We ran HSE on the (1 1 0) facet of ZrTi$_2$Mn [P4/mmm, No. 123] (6.4 Å film) and found that its density of states N(E) averaged over approximately E$_F$ ± 0.2 eV is 0.821 states/eV per atom.
When the (1 0 0) facet of Y$_5$PtSe$_4$ [I4/mmm, No. 139] (8.0 Å film) is calculated with GGA-PBEsol, the density of states N(E) averaged over approximately E$_F$ ± 0.2 eV is 0.666 states/eV per atom.